Ir2S3 (diiridium trisulfide) (Pbcn, #60), Cl_S, 8d (0.15, 0.11, 0.39), at the defect's most favourable chemical potentials
functional: r2SCAN with HSE06 band edges
remark: further charges may be stable
E_f(q = +1, EF = E_VBM): 0.91 eV
E_f(q = 0, EF = E_VBM): 2.53 eV

Ga2Ag2SeS3 (C2, #5)
functional: DFT-r2SCAN
calculated bandgap: 1.39 eV

ordered Hf0.5Zr0.5O2(111) surface (P-1, #2), outermost layer O, subsurface O and O, from the bulk band edges
functional: DFT-r2SCAN
ionization potential (IP): 7.18 eV

Gd0.125Sc0.875AlO3 (Pnma), random alloy
functional: DFT-r2SCAN
E_form: -3.56 eV per atom

TiFeIrAl (F-43m), Fe vacancy, in the growth that favours it most
functional: r2SCAN with HSE06 band edges
remark: further charges may be stable
midgap formation energy: -0.07 eV

In0.933B0.067N (P6_3mc, #186), random solid solution
functional: DFT-r2SCAN
heat of mixing: 85.8 meV per atom
interaction parameter of mixing Ω_mix: 2.756 eV per shared site
crystallographic density Dx: 6.81 g/cm³
volume in excess of the Vegard's law prediction: 0.9 %

CdTe (P6422), F on Te's site, in the growth that favours it most
functional: r2SCAN+rVV10 with HSE06 band edges
midgap formation energy: 1.09 eV

HfS2 (hafnium(IV) sulfide) (R-3m, #166), Ta_Hf
functional: r2SCAN+rVV10 with HSE06 band edges
remark: further charges may be stable
unpaired electron count at charge +1: 0.00
unpaired electron count at charge 0: 1

LiBO2 (I-42d), O vacancy, in the growth that favours it most
functional: r2SCAN with HSE06 band edges
remark: further charges may be stable
midgap formation energy: 2.55 eV

Ti2PdBi (P-3m1)
functional: r2SCAN+rVV10
exfoliation energy: 26.7 meV/Å²
energy cost per atom of exfoliating a layer: 58 meV per atom
E_exf (lower-energy stacking): 27.0 meV/Å²
monolayer density of states at the Fermi level: 0.36 per eV per atom
Φ_monolayer: 4.50 eV

Ba7ZrB6O18 (R-3, #148), v_B, growth conditions most conducive to defect formation
functional: r2SCAN with HSE06 band edges
midgap formation energy: 2.02 eV

ZnK3H5(100) surface (I4/mcm, #140), outermost layer K, subsurface 2 H, from the bulk band edges
functional: DFT-r2SCAN
electron affinity χ: -0.31 eV

3C-SiC (F-43m), La on Si's site
functional: DD-RSH-CAM
acceptor ionization energy (0/-): 1.54 eV
(0/-) charge transition level below the CBM: 0.92 eV

β-Ga2O3 (C2/m), S on O's site next to a vacancy of O
functional: DFT-HSE06
binding energy (Fermi energy at mid-gap, positive = bound): 0.55 eV
binding energy (Fermi energy at the conduction band edge, positive = bound): 0.07 eV
binding energy (neutral pair from neutral constituents, positive = bound): 0.07 eV

InPd2Y2 (P4/mbm, #127), v_Pd⁰, in the palladium-rich limit
functional: DFT-r2SCAN
defect formation enthalpy ΔHf: 1.63 eV

SnBi12O20(100) surface (I23, #197), outermost layer 2 O, subsurface 2 O and 4 Bi
functional: DFT-r2SCAN
isotropic part of the surface stress tensor (positive for tension): -0.6 N/m